First-principles data

[r2SCAN+rVV10] a 5-atom Zn cluster on TiN(111), with a full layer of F in the places of the next N, lowest heaped or upright form (remark: an idealized termination): shortest Zn-Zn distance within the cluster = 2.56 Å, shortest distance to a surface F atom = 3.26 Å, net Bader charge on the cluster = 0.12 e, net Hirshfeld spin moment on the cluster = 0.0 μB, adhesion energy against the free cluster frozen in this shape (positive if bound) = 0.51 eV
[rev-vdW-DF2] the reaction SiHCl3* → SiCl3* + H* on Co/Si-terminated CoSi(100) precovered with 13.7 Si per nm², 1.17 nm² cell (remark: this method missed its lab check on clean surfaces' barriers): activation barrier from the adsorbed reactant = 0.67 eV, energy of the transition state relative to the gas-phase reactant = 0.23 eV
[LAK on r2SCAN geometries] amorphous InGaO_x (In/Ga = 2/1), O atom (bonded to 3 In and 1 Ga; 3.85 Å from the defect) at an O vacancy holding two H (charge +2; as one H on metal and a hydroxyl; the missing O was bonded to 4 In; nearest metals In at 2.1 Å, In at 2.2 Å, In at 2.5 Å, In at 2.6 Å and Ga at 3.6 Å) (remark: such values missed their lab check; a learned potential made the glass): quadrupole coupling C_Q of ¹⁷O = -2.92 MHz
[harmonic transition-state theory on optB88-vdW//rev-vdW-DF2] reaction Ta((CH3)3CN)(HN(CH3)2)(N(CH3)2)2(NH2)* → Ta((CH3)3CN)(N(CH3)2)2(NH2)* + HN(CH3)2* on N-terminated ε-TaN(10-11) (remark: the same calculation in rev-vdW-DF2 missed its lab check on barriers; the barrier may be too low, as DFT didn't follow the whole path): log10 of the forward rate constant in s⁻¹ (200 °C) = 12.5, log10 of the forward rate constant in s⁻¹ (300 °C) = 12.6, log10 of the forward rate constant in s⁻¹ (400 °C) = 12.6, log10 of the backward rate constant in s⁻¹ (300 °C, per site at unit coverages) = -7.3
[GGA-PBEsol] rock salt GaN with Li on 16.7% of the cation sites and Nb on 16.7% of the cation sites, stress-free, one quasi-random Ga32Li8Nb8N48 cell (remark: not checked against measurements): lattice constant a = 4.274 Å
[r²SCAN] wurtzite AlN [P63mc], Ga on Al's site next to interstitial N, charge +3, C1 symmetry, local vibrational mode: the only one, mainly a stretch of N-N (remark: the structure may be metastable in r2SCAN): isotope shift of the harmonic wavenumber (¹⁵N in place of ¹⁴N at the defect's N) = -34.2 cm-1, isotope shift of the harmonic wavenumber (¹⁵N in place of ¹⁴N at an N 1.13 Å from the defect's N) = -37.5 cm-1
[r²SCAN] 3C-gallium monophosphide, substitutional copper impurity at the gallium site, defect charge of -2: Bader charge of P (mean over 4 atoms 2.3 Å from the defect's centre) = -0.72 e, Bader charge of Ga (mean over 12 atoms 3.8 Å from the defect's centre) = 0.78 e
[r2SCAN+rVV10] Si(100)-(2×1):Cl with one Cl per dimer atom, etch step FNO(g) → F (held as an anion, near the surface but with no covalent bond to it) + NO (near the surface, with no covalent bond to it), with none of the surface's bonds parted, where the NO is held as a cation (the first reaction of FNO near the Si-Si back bond of (*Si)2(*SiCl)SiCl), A_cell = 1.18 nm² (remark: its k-points omit Γ, so the gap may be too wide): highest occupied level of the slab (before the step, relative to vacuum) = -6.21 eV, lowest unoccupied level of the slab (before the step, relative to vacuum) = -4.71 eV
[PBEsol ΔSCF on r2SCAN+rVV10 geometries] bare Mo(110), N atom (bonded to 2 H and C, and to Mo of the surface) of intact adsorbed tBuNH2, coverage 0.89 per nm² (remark: its lab check passed, but had no case like this): core-level N 1s binding energy (from the Fermi level, calibrated to one measured line) = 399.71 eV
[r²SCAN] H interstitial in amorphous In-Ta-O (In:Ta = 5:1), total charge +1, hydroxyl with metal–O distances 2.16 Å (In), 2.21 Å (Ta), 2.54 Å (In), H lying 2.04 Å from the nearest other O (remark: a learned potential made the glass; this method's wavenumbers just missed their lab check): harmonic O-H stretch wavenumber = 3530 cm-1, O-H bond length = 0.974 Å, Bader charge of H = 0.57 e
[ωB97M-V/SMD//B3LYP-D4] first transition state in the aqueous cleavage of the Si-H bond of Si(GeH3)3-H (a cluster model of SiGe) by F⁻ with NH4⁺, 3 further explicit waters, etchant at 1 mol/L, its parts already together, associative path; at this point: Si-F forms: Si-H Wiberg bond order (bond to the leaving group) = 0.82, intrinsic atomic orbital charge on the central Si = 0.26 e, intrinsic atomic orbital charge on the leaving H = -0.23 e, Si-F Wiberg bond order (forming bond) = 0.14
[TASK] Ga_Si near the SiO2/GaN polar-face interfaces, 2.0 Å deep in a-SiO2 on Ga-face GaN (0001), interface 1, 4 O neighbours (remark: one site in one model; shallow levels aren't counted): stable charge with the Fermi level at the VBM of GaN = 0.00 e, stable charge with the Fermi level at the CBM of GaN = -1 e
[r2SCAN+rVV10] hydroxyl-terminated α-Al2O3(0001) (15.3 μ-OH/nm²), band of the antisymmetric C-H stretch of CH3 bonded to N (the lower in wavenumber of 2 such; 2 modes per cell) at the reacting site before the step O-H* + O-SiMe2(NMe2)* → (O)2SiMe2* + HNMe2 (earlier: SiMe2(NMe2)2 binds at O-H and loses NMe2 as HNMe2), 1.4 nm² per periodic cell: mean length of the stretching bonds = 1.100 Å, Cartesian force constant between the bond's two atoms (along the bond) = 27.8 eV/Å²
[r2SCAN on r2SCAN+rVV10 geometries] a free-standing (-111) film of 6 cation layers cut from monoclinic (P21/c) ZrO2, bare, doped with 2 Sc for Zr and 1 O vacancy per 44 Å² cell, dopants in the second cation layer (remark: not checked against measurements; includes a move of the O vacancy to the surface): solution energy (taking up bixbyite Sc2O3 and giving off monoclinic ZrO2) = 0.446 eV per Sc, change on doping in the vacuum-level step (face near the dopants minus far face) = -0.63 eV
[rev-vdW-DF2] the reaction SiHCl3* → SiCl3* + H* on Si-terminated tetragonal MoSi2(112) precovered with 8.1 Cl per nm², 1.24 nm² cell (remark: the layer has a lower arrangement that the search missed; the surface itself rearranges; the layer rearranges into a higher form than its reference, and a lower one may exist; may include a further rebuilding of the surface): Si-H distance in the transition state (breaking bond) = 1.77 Å, magnitude of the transition state's imaginary frequency (rigid slab) = 614 cm-1, net Bader charge on the adsorbate in the transition state = -0.26 e, zero-point correction to the forward barrier = -0.09 eV
[RPBE] diffusion of the pair of substitutional P and a vacancy on Al sites in bulk CsCl-type IrAl (remark: not checked against measurements): migration barrier = 2.32 eV